CoPt2NiAl4 [Amm2], Fe substituting for Ni, under +1.5% of biaxial strain in the (001) plane (on the ordered crystal's own axes), 1 in 4 by DFT (r2SCAN) → density of states N(E) averaged over approximately E$_F$ ± 0.4 eV 0.345 states/eV per atom, spin polarisation near the Fermi level -10.55 %, total spin magnetic moment of the cell 7.253 μ_B, largest atomic spin magnetic moment 1.584 μ_B
tetragonal cadmium indium selenide [P$\bar{4}$2m], Vac$_{\mathrm{Cd}}^{0}$ defect, 28-atom simulation cell by DFT-PBEsol → total spin magnetic moment of the cell 2 μ_B, largest atomic spin magnetic moment 0.278 μ_B
hexagonal Ti$_4$InAlC$_2$ [P$\bar{6}$m2], N$_{\mathrm{C}}$ defect, site fraction 1/8 by DFT-PBE → density of states N(E) averaged over approximately E$_F$ ± 0.4 eV 0.369 states/eV per atom
trigonal ZrTiS$_4$ [P$\bar{3}$m1], Vac$_{\mathrm{Zr}}^{0}$ defect, 24-atom simulation cell by PBE+D3(BJ) (remark: doubtful: the moment doesn't fit the electron count, so bands are partly filled on this k-mesh) → total spin magnetic moment of the cell 2.285 μ_B, largest atomic spin magnetic moment 0.238 μ_B